Calculated properties

With RPBE on r²SCAN geometries, we obtain for Be on Ni's site in NiAl (space group Pm-3m) (rich limits set by the pure elements or spontaneous vacancies, ignoring other compounds) (remark: not checked against measurements) a solution energy (Ni-rich, Be from bulk Be) of 1.34 eV and a solution energy (Al-rich, Be from bulk Be) of 0.30 eV. Calculations on Be on Ru's site in RuAl (space group Pm-3m) (rich limits set by the pure elements or spontaneous vacancies, ignoring other compounds) with RPBE on r²SCAN geometries (remark: not checked against measurements) yield a solution energy (Ru-rich, Be from bulk Be) of 0.84 eV and a solution energy (Al-rich, Be from bulk Be) of -0.43 eV. Calculations on Nb on Ru's site in Ru2Al3 (space group I4/mmm) (rich limits set by the pure elements or spontaneous vacancies, ignoring other compounds) with DFT-r2SCAN (remark: not checked against measurements) yield a solution energy (Ru-rich, Nb from bulk Nb) of 1.80 eV and a solution energy (Al-rich, Nb from bulk Nb) of -0.11 eV. Calculations on vanadium on the tantalum site in hexagonal tantalum disilicide (space group P6<sub>2</sub>22) (rich limits set by the pure elements or spontaneous vacancies, ignoring other compounds) with optB86b-vdW on r²SCAN geometries (remark: not checked against measurements) yield a solution energy (Ta-rich, V from bulk V) of 0.20 eV and a solution energy (Si-rich, V from bulk V) of -1.17 eV. With RPBE on r²SCAN geometries, we obtain for Pt on Al's site in OsAl (space group Pm-3m) (remark: not checked against measurements) a solution energy (against bulk Pt and bulk Al) of 1.66 eV. Calculations on iron on the niobium site (Fe<sub>Nb</sub>) in hexagonal niobium disilicide (space group P6<sub>2</sub>22) with optB86b-vdW on r²SCAN geometries (remark: not checked against measurements) yield a solution energy (against bulk Fe and bulk Nb) of 1.84 eV. With PBEsol on r²SCAN geometries, we obtain for palladium on the tantalum site (Pd<sub>Ta</sub>) in hexagonal tantalum mononitride (space group P-62m) (the lowest of the inequivalent sites, rich limits set by the pure elements or spontaneous vacancies, ignoring other compounds) (remark: not checked against measurements; may not be converged with the cell's size) a solution energy (Ta-rich, Pd from bulk Pd) of 3.63 eV and a solution energy (N-rich, Pd from bulk Pd) of 0.94 eV. With DFT-r2SCAN, we obtain for Y on Ta's site in Ta2C (space group P-3m1) (remark: not checked against measurements) a solution energy (against bulk Y and bulk Ta) of 2.00 eV. Calculations on P trapped at a vacancy of Si in tetragonal tungsten disilicide (space group I4/mmm) (P next to 5 W and 9 Si, including the vacancy's formation, P taken from P2 gas, removed Si referred to the pure element) with DFT-r2SCAN (remark: not checked against measurements; vacancy energies converge slowly with the cell's size in this crystal) yield a solution energy (without zero-point energy) of -0.51 eV and a solution energy (with zero-point energy) of -0.47 eV. With RPBE on r²SCAN geometries, we obtain for iridium in an interstitial position (Ir<sub>i</sub>) in orthorhombic dimolybdenum carbide (space group Pbcn) (remark: not checked against measurements; a lower, disordered structure isn't counted) a solution energy (against bulk Ir) of 5.50 eV. Calculations on manganese in an interstitial position (Mn<sub>i</sub>) in hexagonal AlTi<sub>2</sub>N (space group P6<sub>3</sub>/mmc) with PBEsol on r²SCAN geometries (remark: not checked against measurements) yield a solution energy (against bulk Mn) of 2.55 eV. With PBEsol on rescaled r²SCAN geometries, we obtain for chlorine in an interstitial position (Cl<sub>i</sub>) in orthorhombic molybdenum mononitride (space group Pnma) (most stable site, Cl taken from HCl with release of H2) (remark: not checked against measurements; the defect's cell may have distorted, which slightly raises its energy; the small cell strains the interstitial, raising its energy) a solution energy (without zero-point energy) of 6.79 eV and a solution energy (with zero-point energy from r2SCAN) of 6.81 eV. Calculations on Ga on N's site in HfN (space group Fm-3m) with DFT-r2SCAN (remark: not checked against measurements) yield a solution energy (against bulk Ga and N2) of 6.82 eV. Calculations on cadmium on the titanium site (Cd<sub>Ti</sub>) in cubic titanium mononitride (space group Fm-3m) with PBEsol on r²SCAN geometries (remark: not checked against measurements) yield a solution energy (against bulk Cd and bulk Ti) of 6.38 eV. With PBE0-D3(BJ) on r²SCAN+rVV10 geometries, we obtain for one Kr atom in non-crystalline MgSiO<sub>3</sub> (at one cell's lowest site, centred 2.69 Å from the nearest atom of the undisturbed glass, closest contact Kr to O 2.85 Å) (remark: not checked against measurements; a learned potential made the glass; bonds of the glass change; counted from a lower form of the glass) a solution energy (from the free gas, negative if bound) of 0.00 eV. Calculations on B trapped at a vacancy of N in tetragonal Ti<sub>2</sub>CN (space group I4<sub>1</sub>/amd) (B next to 6 Ti, one C atom moved from its own site to a site of N, including the vacancy's formation, B taken from α-rhombohedral B, removed N referred to the pure element) with DFT-r2SCAN (remark: not checked against measurements) yield a solution energy (without zero-point energy) of 2.92 eV.